{"compound": "Cd₂SSe₂Zn", "space_group": "#36", "system": "point defect V_Se×, Se-rich limit", "method": "r²SCAN+rVV10", "E_form [eV]": 2.9}